* monoclinic hafnium dioxide, Si-for-Hf substitution next to a Zr-for-Hf substitution, C1-symmetric defect with net charge 0: r2SCAN meta-GGA (remark: the structure may be metastable in r2SCAN) average distance between the defect Si atom and 3 neighboring O atoms 1.666 Å, net integrated spin magnetization 0 μB